Calculated properties

1. alpha-beryllium oxide, beryllium-site gallium (Ga(Be)), charge state -1, free-carrier scattering neglected, defect concentration 1 × 10²⁰ cm⁻³, directionally averaged: r²SCAN + T-matrix and Boltzmann transport (remark: this method missed its lab check on dopants that give free carriers; the defect's scattering is probably a little low) κ_lat(200 K) 126 W m-1 K-1, κ_lat(400 K) 95.6 W m-1 K-1, κ_lat(600 K) 74.6 W m-1 K-1